First-principles data

* Gd2O3 (gadolinia) (P-3m1, #164), using the La2O3 cell parameters: HSEsol largest spin moment on one atom 6.860 μB
* VTiHf2O8 (Cm, #8), +2% biaxial strain parallel to (100): DFT (r2SCAN) largest spin moment on one atom 0.744 μB, energy relative to the unstrained cell 8.418 meV/atom, mean in-plane stress, positive in tension 5.084 GPa
* Li2MnF5 (C2/c), +2% uniaxial strain along [010], other dimensions held: PBEsol+U (remark: not the ground state) largest spin moment on one atom 3.701 μB
* Sb2Sr2ZnFe2O8 (I4/mmm, #139): r2SCAN+rVV10 largest spin moment on one atom 2.860 μB